Sr2NbMoO6 [P21/c] by r2SCAN+U => net magnetic moment μ 0.00 μB/atom
CuCdAlTe₃ (copper cadmium aluminum telluride) [Cm] by r2SCAN+rVV10 => elastic modulus c44 25.4 GPa, elastic modulus c55 23.0 GPa, elastic modulus c66 15.3 GPa, elastic modulus c15 -2.3 GPa, elastic modulus c25 -6.4 GPa, elastic modulus c35 9.1 GPa
MgAg₄ intermetallic [I4/m] by r2SCAN meta-GGA => ε_2 at 3 eV excluding the intraband (Drude) term 4.7, ε_2 at 5 eV excluding the intraband (Drude) term 3.6
La2IrAuGa [P21/m] by r2SCAN meta-GGA (remark: metallic, and in good metals electrons carry most of the heat) => bulk-to-shear modulus ratio 4.94, longitudinal sound velocity 2.89 km s⁻¹, transverse speed of sound 1.15 km s⁻¹, Debye velocity 1.31 km s⁻¹, Debye temperature 134 K, κ_ph,min 0.34 W/mK
copper fluoroborate [C2/m] by r2SCAN+U+rVV10 => principal component of the electric field gradient at the copper site 27.3 ×10²¹ V/m², quadrupole asymmetry parameter for copper 0.43, unsigned quadrupole coupling constant (QCC) of Cu 145 MHz, highest ν_NQR(Cu) 74.6 MHz, principal component of the electric field gradient at the boron site -0.89 ×10²¹ V/m², quadrupole asymmetry parameter for boron 0.74
C₃H₃F₃LiNO₃S [P2₁/c] by r2SCAN+rVV10 => Bader volume averaged over Li sites 3.1 Å^3, Bader volume averaged over C sites 7.8 Å^3, Bader volume averaged over O sites 18.6 Å^3, Bader volume averaged over N sites 22.2 Å^3, Bader volume averaged over H sites 6.1 Å^3, Bader volume averaged over S sites 4.8 Å^3
C12H32Cl2CuN4O8 [P-1] by r2SCAN+rVV10 => magnetization 0.023 T
beta-potassium borohydride by r2SCAN meta-GGA => Bader volume averaged over K sites 20.9 Å^3, Bader volume averaged over B sites 4.2 Å^3, Bader volume averaged over H sites 11.6 Å^3
Gd₂Mo₂C₃ (gadolinium molybdenum carbide) [C2/m] by r2SCAN meta-GGA => elastic modulus c44 95.8 GPa, elastic modulus c55 105 GPa, elastic modulus c66 106 GPa, elastic modulus c15 19.2 GPa, elastic modulus c25 3.5 GPa, elastic modulus c35 48.1 GPa
CsMgPuTe₃ (cesium magnesium plutonium telluride) [Cmcm] by r2SCAN+rVV10 => centroid of the occupied Te 5s PDOS (E_VBM = 0) -10.59 eV, Te 5p orbital occupancy per atom 4.8, centroid of the occupied Te 5p PDOS (E_VBM = 0) -2.07 eV
CaB₂S₄ [Pbcn] by r2SCAN meta-GGA => m_e* 1.40 m₀
Na₂Pb₂US₆ (sodium lead uranium sulfide) [C2/m] by r2SCAN+rVV10 => average volume per atom 25.4 A^3/atom
SrIrO₄ (strontium iridium oxide) [C2/c] by r2SCAN shifted to the HSE06 gap => refractive index (589 nm, nearly ⊥ bc plane) 2.72, b-axis refractive index at 589 nm 3.60, refractive index at 589 nm at 5° to the c axis 3.76
LiBa3Os2O9 [P63/mmc] by r2SCAN meta-GGA => mean atoms-in-molecules (AIM) charge on Li 0.92 e, mean atoms-in-molecules (AIM) charge on Ba 1.63 e, mean atoms-in-molecules (AIM) charge on Os 2.27 e, mean atoms-in-molecules (AIM) charge on O -1.15 e
LaNi₂Cu intermetallic [R3̄m] by r2SCAN meta-GGA => plasma energy 3.32 eV, root mean square (RMS) electron velocity on the Fermi surface 3.26 ×10⁵ m/s, resistivity–mean free path product (ρλ) 15.6 ×10⁻¹⁶ Ω m², plasma frequency along the direction where it is lowest 2.67 eV, maximum plasma energy ħω_p 4.34 eV, electrical resistivity times electron mean free path (ρ·λ) for transport along the best axis 9.67 ×10⁻¹⁶ Ω m²
Ni₅SbAs [P4/mmm] by r2SCAN meta-GGA => nearest-neighbour bond length d(Ni–As) 2.33 angstrom, shortest Ni–Ni bond length 2.60 angstrom, nearest-neighbour bond length d(Ni–Sb) 2.60 angstrom
Ni₁₂Ga₃Si (nickel gallium silicide) [P4/mmm] by r2SCAN meta-GGA => magnetization 0.22 T, electron spin polarisation at ε_F -65 %
Y₃CmV₄O₁₆ [C222] by r2SCAN meta-GGA => Bader volume averaged over Y sites 12.1 Å^3, ⟨V_Bader⟩(Cm) 16.1 Å^3, Bader volume averaged over V sites 7.4 Å^3, Bader volume averaged over O sites 15.2 Å^3
Y₅CS₅ [C2/m] by r2SCAN meta-GGA => elastic modulus c11 168 GPa, elastic modulus c12 35.3 GPa, elastic modulus c13 46.8 GPa, elastic modulus c22 209 GPa, elastic modulus c23 30.5 GPa, elastic modulus c33 168 GPa
Ag3NpI2Cl6 [C2/m] by r2SCAN+rVV10 => formation energy from the elements -1.14 eV atom⁻¹
Ba₈Bi₆O₂₁ (barium bismuth oxide) [P1̄] by r2SCAN meta-GGA => density of electronic states at ε_F 0.11 per eV per atom
ZrTi5C3 [C2/m] by r2SCAN meta-GGA => elastic modulus c46 6.0 GPa
BaMg₂Au intermetallic [Cmcm] by r2SCAN meta-GGA => elastic modulus c11 57.2 GPa, elastic modulus c12 23.4 GPa, elastic modulus c13 31.9 GPa, elastic modulus c22 36.8 GPa, elastic modulus c23 17.4 GPa, elastic modulus c33 62.1 GPa
Co₅Zn₃ intermetallic [Cmmm] by r2SCAN meta-GGA => maximum ρλ over the transport axes 13.7 ×10⁻¹⁶ Ω m², transport spin polarisation 78 %